crystal, symmetry, theory, result
CePd2P2, "I4/mmm, no. 139", DFT (r2SCAN), Ce atomic magnetic moment μ(Ce) 0.86 μ_B
BiCu3Mn4O12, "Im-3, no. 204", r2SCAN+U, Cu atomic magnetic moment μ(Cu) -0.67 μ_B; Mn atomic magnetic moment μ(Mn) 2.90 μ_B; O atomic magnetic moment μ(O) -0.10 μ_B
Rb2TlUCl8, P2/m, r2SCAN+U, U atomic magnetic moment μ(U) 1.13 μ_B
CoPdPt, "C2/m, no. 12", DFT (r2SCAN), Co atomic magnetic moment μ(Co) 2.24 μ_B; Pd atomic magnetic moment μ(Pd) 0.30 μ_B; Pt atomic magnetic moment μ(Pt) 0.41 μ_B